Simulation summary

## ScInAl2N4 (P1), P1 order with 67% unlike pairs
MS2 results
remark: doubtful: it includes the strain energy of another functional's geometry
formation enthalpy: -1.1 eV per atom

## TaNbTiVO8 (Cm, monoclinic)
r2SCAN results
electronic density of states near the Fermi level (within about 0.4 eV): 0.284 states/eV per atom
spin polarization near EF: 58.12 %
largest local spin magnetic moment μ_spin: 1.464 μ_B

## Hf8C5 (R-3m, rhombohedral)
PET-MAD-S 1.6 (machine-learned potential) results
wavenumber of the lowest-lying optical phonon at the Brillouin zone centre (negative if imaginary): 124.3 1/cm

## L11 PtCu, +1% (0001) biaxial strain
PBEsol results
electronic density of states near the Fermi level (within about 0.2 eV): 0.469 states/eV per atom
average vF: 6.786 10⁵ m/s